| crystal | space group | case | method | remark | result |
|---|---|---|---|---|---|
| InGaZnO4 | P2/m | Li on Zn's site next to N on O's site, Ga and Zn ordered in rows, charge +1, spin 1/2, on the O site with 2 Ga and 2 Zn at a mean 2.03 Å, about C1 symmetry, nucleus: O with 2 Ga at 1.89 to 1.90 Å, 1 Li at 2.00 Å and 1 Zn at 2.21 Å, 3.35 Å from the atom with the most spin | r2SCAN on HSE06 geometries | this charge is never the stable one | quadrupole coupling eQVzz/h of ¹⁷O 4.42 MHz; net spin on the atom (in its Voronoi cell) 0.021 electrons |
| amorphous SiO2 with 4.1 OH per nm² | - | (benzene)(1,3-cyclohexadiene)ruthenium adsorbed on a full inhibitor layer of (dimethylamino)trimethylsilane (bound by SiMe3(NMe2) + H* → SiC3H9* + C2H7N; 2.8 per nm²), less one molecule per cell,, 1.45 nm² cell | HSE06-D3(BJ)//r2SCAN+rVV10 | not checked against measurements; one patch of a glass that a learned potential made; the slab has a lower form | molecular adsorption energy (negative if bound) -0.74 eV |
| CHF3 on the bare ruthenium (0001) surface | - | undissociated, 0.99 molecules/nm² | r2SCAN+rVV10 | - | deformation energy of the surface 0.00 eV; deformation energy of the adsorbate 0.00 eV; interaction energy of the deformed adsorbate and surface -0.28 eV; nonlocal dispersion term of the adsorption energy -0.20 eV; zero-point energy change on adsorption 0.01 eV; highest harmonic wavenumber of the adsorbate 3069 cm-1 |
| Mo | Im-3m, No. 229 | pair made of a single vacancy and a substitutional aluminum atom (VMo–AlMo), at the global minimum of its migration energy profile | DFT (r2SCAN) | a rival form or path lies close; the same calculation in PBEsol missed its lab check | lowest principal value of the elastic dipole (positive if it expands the crystal) -12.2 eV; middle principal value of the elastic dipole (positive if it expands the crystal) -10.7 eV; highest principal value of the elastic dipole (positive if it expands the crystal) -10.7 eV |